Computed values

Q: What does r2SCAN+D4 give for C10H10F6IN2P (C2/m) ((100) in-plane biaxial strain of -1.5%) (remark: doubtful)?
A: The conduction-band effective mass is 2.39 m_e.

Q: What does r2SCAN+D3(BJ) give for C5H8Cl8Ta2O5 (P21/c)?
A: The modulus of rigidity (Hill average) is 4.77 GPa, the Young's modulus (Voigt–Reuss–Hill average) is 12.40 GPa and the Hill-averaged Poisson ratio is 0.300.

Q: What does GW (G₀W₀@HSE06) give for Cu2MoO4 (C2/c)?
A: The computed Eg^dir is 2.278 eV.

Q: What does r2SCAN meta-GGA give for Mg2Hg2ZnTe5 (R3m) (0% unlike-species pairs, R3m ordering)?
A: The computed band gap is 0.51 eV.

Q: What does r2SCAN meta-GGA give for Zr5WZn2 (I4/mmm)?
A: The V/N is 19.5 A^3/atom.

Task: estimate the DFT (PBEsol) result for TiTaCu5Pt (Pmm2).
Answer: compression modulus 177 GPa

Task: estimate the r2SCAN+D3(BJ) result for C6H7NO3 (P21/m) (at 3 GPa).
Answer: longest center-to-vertex distance in the O coordination polyhedron 1.447 angstrom and relative volume change -12.83 %

Q: What does vdW-DF-cx give for LuNi3Si2 (P6/mmm)?
A: The electronic DOS in a window of about ±0.2 eV centered on the Fermi energy is 0.675 states/eV per atom.

Task: estimate the r2SCAN+rVV10 result for RuSe4 (C2/m).
Answer: V/N 21.2 A^3/atom

Q: What does DFT-LDA give for CePtSi (P63/mmc) (remark: doubtful: it includes the strain energy of another functional's geometry)?
A: The E_form is -1.02 eV atom⁻¹.

Q: What does DFT-LDA give for beta-oxygen (O)?
A: The V/N is 15.5 A^3/atom.

Q: What does DFT (PBEsol) give for ScAsO3 (R3m)?
A: The compression modulus is 90 GPa.